DFT results

ordered Ga0.5Al0.5As in P3m1 (-1.5% isotropic strain within the (0001) plane) was studied in PBE, where its directional harmonic mean hole mass ⟨1/mh*⟩⁻¹ equals 0.174 m₀. Within r2SCAN, tetragonal Nb5Ge3 (+2% isotropic strain within the (001) plane) is found to have an average DOS within approximately ±0.4 eV of the Fermi level of 0.418 states/eV per atom, an energy difference ΔE with respect to the unstrained lattice of 14.69 meV per atom and an average in-plane normal stress (+ tensile, − compressive) of 6.915 GPa. Experimentally, SiC (3C, F-43m) has a smallest direct gap of 6.0 eV (298 K). Within PBE, 8H-SiC is found to have a computed direct gap Eg,dir of 2.860 eV. Within MACE-MPA-0 (machine-learned potential), Sn3Pb2BaO9 in P4/mmm (+2% isotropic strain within the (001) plane) is found to have an average volume per atom of 14.6 Å³ per atom.